DFT results

Formula & Symmetry & System & Method & Remark & Result \\
\hline
tetragonal Ta$_7$Nb & I4/mmm, tetragonal & - & PBEsol & - & mean atomic volume 17.6 Å3/atom \\
tetragonal LuAu$_4$ (1 0 1) surface & I4/m, tetragonal & 10.5 Å film & BLYP & - & E$_{vac}$ − E$_F$ 4.18 eV \\
monoclinic CuI$_2$Br & P2$_1$/m, monoclinic & - & r2SCAN+D3(BJ)-ATM & - & hole effective mass (harmonic mean over directions) 1.366 m0 \\
rhombohedral Cr$_3$GaHfSe$_8$ & R3m, rhombohedral & neutral Se vacancy (V$_{Se}$) (next to 3 Cr), 26-atom cell, from the pure elements & HSE06 & doubtful: it includes the strain energy of another functional's geometry & defect formation enthalpy ΔH$_f$ 1.96 eV \\